crystal  symmetry  theory  theoretical SOC-corrected band gap [eV]
Cs4LaAc3Te8  R-3m, rhombohedral  r²SCAN+rVV10  1.78
Ta6CoRh5  Immm, orthorhombic  r2SCAN  0.00